Simulation summary

In₅As₂Sb₃ in No. 44, under biaxial strain of -3% in the (001) plane | PET-OMat-S (machine-learned potential) | frequency of the lowest Γ-point optical mode (negative values denote imaginary frequencies): 30.78 1/cm
Zr₂AgAl in No. 123 | DFT-PBEsol | frequency of the lowest Γ-point optical mode (negative values denote imaginary frequencies): 113.3 1/cm | ρab (phonon-limited, 300 K): 22.21 uOhm cm | e-ph resistivity at 300 K (I ∥ c): 44.92 uOhm cm | EPC constant λ: 0.479 | 300 K electron mean free path: 4.994 nm
infinite-layer SrCuO₂ | BLYP | frequency of the lowest Γ-point optical mode (negative values denote imaginary frequencies): 122.7 1/cm
α-Ti in P63/mmc, +1.5% shear strain between [11-20] and [1-100] | DFT-r2SCAN | frequency of the lowest Γ-point optical mode (negative values denote imaginary frequencies): 145.7 1/cm
ScIrGa₂ in No. 63, at a pressure of 6 GPa | DFT-PBEsol | frequency of the lowest Γ-point optical mode (negative values denote imaginary frequencies): 58.96 1/cm
Zr4Ta4ZnAu3 in I4mm | DFT-r2SCAN | frequency of the lowest Γ-point optical mode (negative values denote imaginary frequencies): 57.34 1/cm
BiNbO₄ in No. 36, under biaxial strain of +1% in the (001) plane | DFT-r2SCAN | frequency of the lowest Γ-point optical mode (negative values denote imaginary frequencies): -183.1 1/cm | relative permittivity εr (electronic contribution, averaged over directions): 5.928 | orientationally averaged refractive index in the long-wavelength limit: 2.435
Ir₄Ni₂AlIn₅ in No. 139 | MACE-MPA-0 (machine-learned potential) | frequency of the lowest Γ-point optical mode (negative values denote imaginary frequencies): 60.54 1/cm
BaAg₂SnS₄ in No. 23, uniaxial [010] strain of -3.6% | DFT-HSE06 | frequency of the lowest Γ-point optical mode (negative values denote imaginary frequencies): 25.99 1/cm
ZrV₂S₄Se₂ in No. 164, under biaxial strain of -0.75% in the (0001) plane | rVV10 | frequency of the lowest Γ-point optical mode (negative values denote imaginary frequencies): 27.41 1/cm
Ba₂ScBiO₆ in No. 148, under biaxial strain of -2% in the (0001) plane | DFT-HSE06 | frequency of the lowest Γ-point optical mode (negative values denote imaginary frequencies): -32.77 1/cm
CaNi₂AgZn₂ in No. 164 | DFT-r2SCAN | frequency of the lowest Γ-point optical mode (negative values denote imaginary frequencies): 91.10 1/cm
Nb₂Ni in No. 140 | DFT-PBEsol | frequency of the lowest Γ-point optical mode (negative values denote imaginary frequencies): 94.35 1/cm
FeNi2Cu in P4/mmm, on the lattice of FePd2Cu | PET-OMat-S (machine-learned potential) | frequency of the lowest Γ-point optical mode (negative values denote imaginary frequencies): 97.42 1/cm
La5YAu4Zn2 in I4mm | DFT-r2SCAN | frequency of the lowest Γ-point optical mode (negative values denote imaginary frequencies): 26.51 1/cm
TiCl₄ in No. 121 | vdW-DF-cx | frequency of the lowest Γ-point optical mode (negative values denote imaginary frequencies): 61.81 1/cm
SrNiSO6 in P312 | MACE-MPA-0 (machine-learned potential) | frequency of the lowest Γ-point optical mode (negative values denote imaginary frequencies): 103.6 1/cm
AuAg₄ in No. 87, at a pressure of 2.5 GPa | DFT-HSE06 | frequency of the lowest Γ-point optical mode (negative values denote imaginary frequencies): 89.16 1/cm
LaCoSi in No. 129, at the lattice parameters of YCoSi | DFT-PBEsol | frequency of the lowest Γ-point optical mode (negative values denote imaginary frequencies): 99.78 1/cm
Co₂N in No. 58, under +1.8% shear between [010] and [100] | DFT-HSE06 | frequency of the lowest Γ-point optical mode (negative values denote imaginary frequencies): 146.5 1/cm
VPd₇ in No. 139, uniaxial [110] strain of +1% | MEAM (force field) | frequency of the lowest Γ-point optical mode (negative values denote imaginary frequencies): 100.9 1/cm
famatinite InGa₃As₄, at a pressure of 1.5 GPa | DFT-HSE06 | frequency of the lowest Γ-point optical mode (negative values denote imaginary frequencies): 70.51 1/cm
Sn₂Ge₅Si in No. 160 | DFT-r2SCAN | frequency of the lowest Γ-point optical mode (negative values denote imaginary frequencies): 35.56 1/cm
AsSBr in No. 2 | rVV10 | frequency of the lowest Γ-point optical mode (negative values denote imaginary frequencies): 27.42 1/cm
β1-Cu3Al in Fm-3m, +1% uniaxial strain along [001] | DFT (LDA) | frequency of the lowest Γ-point optical mode (negative values denote imaginary frequencies): 164.4 1/cm
LiNbRhIn in No. 216 | DFT-PBEsol | frequency of the lowest Γ-point optical mode (negative values denote imaginary frequencies): 181.3 1/cm | orientation-averaged phonon thermal conductivity at 300 K: 12.68 W/m·K | mean phonon thermal conductivity κph at 300 K, excluding phonon-isotope scattering: 12.70 W/m·K
TaRu3Ge2 in P4/mmm, +1.6% uniaxial strain along [001] | DFT-PBEsol | frequency of the lowest Γ-point optical mode (negative values denote imaginary frequencies): 81.52 1/cm
Ti₂CuAl₃ in No. 166, under biaxial strain of +1.5% in the (11-20) plane | EAM (force field) (remark: doubtful: it relaxed to a cell whose proportions differ from the given one's by over 8%) | frequency of the lowest Γ-point optical mode (negative values denote imaginary frequencies): -56.05 1/cm
LaLu₃S₈ in No. 1 | MACE-MPA-0 (machine-learned potential) | frequency of the lowest Γ-point optical mode (negative values denote imaginary frequencies): 56.52 1/cm
Pd₆In₃Hf₂Ga in No. 65 | DFT-r2SCAN | frequency of the lowest Γ-point optical mode (negative values denote imaginary frequencies): 36.32 1/cm
Ga2PSb in R3m, +2.4% biaxial strain in the (0001) plane, other dimensions held | DFT-r2SCAN | frequency of the lowest Γ-point optical mode (negative values denote imaginary frequencies): 43.32 1/cm
Sc2InAl2N5 in C2/m, -1% biaxial strain in the (001) plane | DFT-PBEsol | frequency of the lowest Γ-point optical mode (negative values denote imaginary frequencies): 167.1 1/cm | relative permittivity εr (electronic contribution, averaged over directions): 7.829 | orientationally averaged refractive index in the long-wavelength limit: 2.798